Simulation summary

3C-silicon carbide, Hᵢ-Va_Si, 3C polytype, charge -1, spin 1, about C3v symmetry, nucleus: C with 3 Si at 1.83 Å, with the most spin, mean of 3 alike by HSE06 → isotropic ¹³C hyperfine coupling a 61.6 MHz, axial ¹³C hyperfine coupling b (A∥ = a + 2b) 23.2 MHz, net spin on the atom (in its Voronoi cell) 0.522 electrons, net s spin on the atom (in its PAW sphere) 0.026 electrons, net p spin on the atom (in its PAW sphere) 0.267 electrons
C (Fd-3m), vacancy of C next to a vacancy of C, charge +1, spin 1/2, about Cs symmetry, nucleus: C with 4 C at 1.54 to 1.57 Å, 2.44 Å from the atom with the most spin, mean of 2 alike by DD-PBE0 on HSE06 geometries (remark: may be spin-contaminated) → isotropic ¹³C hyperfine coupling a 17.6 MHz, axial ¹³C hyperfine coupling b (A∥ = a + 2b) 2.50 MHz, net spin on the atom (in its Voronoi cell) 0.019 electrons